First-principles data

At the r²SCAN on r²SCAN+rVV10 geometries level, Y-for-Zr substitution at the (010)-plane 180° ferroelectric domain wall in o-phase (Pca2_1) ZrO2 (tetragonal order reversed and polar layers in registry across the DW (local Pbca structure), defect charge -1, site (0, 0, 0) of the nonpolar reference cell, 1 defect/54 Å² of DW) (remark: not checked against measurements; uncorrected for its images' field, which can attract the wall) shows a binding energy to the wall (positive if they attract) of 0.044 eV and a size of its energy difference between the two domains of 0.000 eV. According to PBE0-D3(BJ)/SMD//B3LYP-D4 with no outer waters, the aqueous conversion of [Al(C2H3O3)(H2O)4]²⁺ (octahedral, singlet, ligand bound by 1 alcohol OH and 1 carboxyl O, protonated at coordinated alcohol O) to [Al(C2H3O3)(H2O)5]²⁺ (octahedral, singlet, ligand bound by 1 carboxyl O, protonated at alcohol O) (balanced by liquid water; ligand, in any protonation state: glycolate) (remark: not checked against measurements) has a standard Gibbs energy change at 25 °C of 24.2 kJ/mol. According to vdW-DF2, atomic O adsorbed on bare Pt(111) (coverage 0.94 per nm²) has a shortest bond from adsorbate O to surface Pt of 2.08 Å. According to transition-state theory on PBEsol with r²SCAN+rVV10's prefactor, a single Ru adatom at a close-packed step of Cu(100) (remark: the same calculation in r2SCAN+rVV10 missed its lab check on barriers; the adatom is metastable, as it's lower once it enters or rearranges the surface) has a rate per path of descending the step by a hop (25 °C) of 1.3e-14 s⁻¹, a rate per path of descending the step by a hop (100 °C) of 2.7e-09 s⁻¹, a rate per path of descending the step by a hop (250 °C) of 0.0033 s⁻¹ and a rate per path of descending the step by a hop (400 °C) of 7.9 s⁻¹.